Computed values

DFT (PBEsol) run on tetragonal Co2 Fe5 Mn1 Ni2 (No. 123), uniaxial strain ε = -1% along [100] finished: net magnetic moment μ = 1.9 μB/atom
GFN1-xTB (tight binding) run on W7Nb (P-4m2), +0.8% uniaxial strain along [100] finished: mean atomic volume = 17 Å^3/atom
PET-OMat-S (machine-learned potential) run on trigonal Ag8 Al1 Cu7 (No. 156), uniaxial strain ε = -0.75% along [11-20] finished: mean atomic volume = 15 Å^3/atom
DFT (PBEsol) run on monoclinic Ge6 S1 Se2 Te3 (No. 12) finished: formation energy = -0.2 eV/atom